Q: What does ωB97M-V/SMD//B3LYP-D4 give for Ge(OH)$_3$–OGe(OH)$_3$ + H2O (aqueous Ge–O cleavage, GeO$_2$ cluster model) (+6 explicit H2O, pure H2O, associative) (remark: this method missed its lab check; the change with temperature is unreliable)?
A: The maximum Gibbs energy rise from the reactants or any minimum to a later transition state at 80 °C is 53.9 kJ mol⁻¹, the lg(k/s⁻¹) per bond from Eyring theory in pure H2O at 80 °C is 4.9, the maximum Gibbs energy rise from the reactants or any minimum to a later transition state at 160 °C is 73.6 kJ mol⁻¹ and the lg(k/s⁻¹) per bond from Eyring theory in pure H2O at 160 °C is 4.1.